{"compound": "Au3Zn2Al", "space_group": "Cmmm", "method": "r²SCAN", "occupation n_5d per Au atom": 9.7, "occupied Au 5d band centre relative to EF [eV]": -5.58, "occupation n_3d per Zn atom": 10, "occupied Zn 3d band centre relative to EF [eV]": -8.11, "occupation n_3p per Al atom": 2.7, "occupied Al 3p band centre relative to EF [eV]": -4.86}